Simulation summary

Formula, Space group, Method, Remark, Result, expt.
CaUPd6, P4/mmm, r2SCAN meta-GGA, -, average volume per atom 17.3 Å³ per atom, -
ZnGaAl₅, "P4/mmm, #123", r2SCAN meta-GGA, -, "resistivity × MFP, worst axis 8.33 ×10⁻¹⁶ Ω m²", -
Bi2InTe4, R-3m, r2SCAN+rVV10, -, calculated band gap including spin-orbit coupling 0.00 eV, -
TiCoNiAl, "F4̄3m, #216", r2SCAN meta-GGA, -, Co–Al nearest-neighbor distance 2.54 Å; Ti–Co nearest-neighbor distance 2.54 Å; Ti–Ni nearest-neighbor distance 2.54 Å, -
PuRu₂Si₂, "I4/mmm, #139", r2SCAN meta-GGA, -, magnitude of the Pu spin magnetic moment with spin-orbit coupling 4.59 μ_B, -
SrNiAuP, P4/nmm, r2SCAN meta-GGA, -, average net Bader charge per Sr atom 1.40 e; average net Bader charge per Ni atom 0.08 e; average net Bader charge per Au atom -0.52 e; average net Bader charge per P atom -0.96 e, -
NiPdB, "P2₁/m, #11", r2SCAN meta-GGA, -, "spectral width of the hyperbolic regime 0.00 eV; mean ε2 over 800–2500 nm (interband only, no Drude term) 32", -
Rb₂KCmF₆, "P2₁/c, #14", r2SCAN meta-GGA, -, width of the fully spin-polarized energy window below the VBM 2.74 eV; opposite-spin conduction band edge above the CBM 0.15 eV, -
SrNi₁₂B₆, "R3̄m, #166", r2SCAN meta-GGA, -, "resistivity × MFP, worst axis 14.7 ×10⁻¹⁶ Ω m²", -
Sc₂NiPdC, "P4/mmm, #123", r2SCAN meta-GGA, -, B_0 140 GPa, -
ZrV3O9, Cc, r2SCAN+U, -, B_0 35 GPa, -
SrCrF₅, "P2₁2₁2₁, #19", r2SCAN+U, -, ΔE to next VB (same spin) 0.00 eV, -
Mg₃As₂, "R3̄c, #167", r2SCAN meta-GGA, -, non-SOC r2SCAN band gap 1.39 eV, "Mg3As2 (cubic, Ia-3): band gap 2.6 eV"
EuRh₂Ge₂, "I4/mmm, #139", r2SCAN meta-GGA, "metallic, and in good metals electrons carry most of the heat", bulk/shear modulus ratio 1.62; longitudinal elastic wave velocity (v_l) 4.63 km s⁻¹; v_t 2.69 km s⁻¹; mean sound speed 2.99 km s⁻¹; θ_D 337 K; minimum lattice thermal conductivity 0.80 W/mK, -
Rb2InNpBr6, P21/c, r2SCAN+rVV10, -, electron DOS mass m_de 16 m0; N_C (300 K) 1.6e+21 cm⁻³; separation between the lowest conduction band and the next one of the same spin 0.00 eV; exchange splitting between the conduction band minima of the two spin channels 0.76 eV; effective mass of a hole (m*_h) 3.7 m0; m_h* (DOS) 2.5 m0, -
TlCuRhBr₆, "C2, #5", r2SCAN+rVV10, -, magnetic moment per atom 0.00 μB per atom, -